DFT results

Task: estimate the r2SCAN molecular dynamics result for a lattice F atom given an initial recoil energy in AlF3 (α-AlF3 structure, bonded to 2 Al, 176-atom cell at 0 K, kicked along [0.76 0.24 -1 0.91], 28° from pointing at a bonded neighbour, on a line that passes 0.7 Å from the F atom 5.0 Å ahead, one trajectory after a recoil of 46.9 eV).
Answer: distance between the recoiling atom and its original site 30.23 fs into the recoil 2.35 angstrom, distance between the recoiling atom and its original site 45.3 fs into the recoil 2.97 angstrom, distance between the recoiling atom and its original site 68.39 fs into the recoil 3.39 angstrom, distance between the recoiling atom and its original site 101.51 fs into the recoil 3.63 angstrom, distance between the recoiling atom and its original site 152.03 fs into the recoil 3.66 angstrom and distance between the recoiling atom and its original site 228.01 fs into the recoil 4.22 angstrom

Task: estimate the r2SCAN molecular dynamics result for a lattice Sb atom given an initial recoil energy in cubic GaSb (F-43m, cubic) (bonded to 4 Ga, 144-atom cell at 0 K, kicked about 3° off [111], 68° from pointing at a bonded neighbour, on a line that passes 2.3 Å from the Ga atom 4.5 Å ahead, one trajectory after a recoil of 11.9 eV).
Answer: distance between the recoiling atom and its original site 865.92 fs into the recoil 5.20 angstrom